Crystal & Symmetry & System & Theory & Result \\
\hline
TiS$_2$ & P6$_3$mc & sheet, number of layers: 5 & HSE06+D3 & average nearest-neighbor distance ⟨d$_{NN}$⟩ 2.407 Å; geometric thickness (center to center of the outermost atoms) 26.82 Å; mean interlayer spacing ⟨d⟩ 6.004 Å \\
LiCdPSe$_4$(100) slab & I$\bar{4}$ & d$_{slab}$ = 12.4 Å & HSE06 & average nearest-neighbor distance ⟨d$_{NN}$⟩ 2.302 Å; extent of the slab's atomic coordinates along the surface normal 12.17 Å; minimum nearest-neighbour distance 2.133 Å \\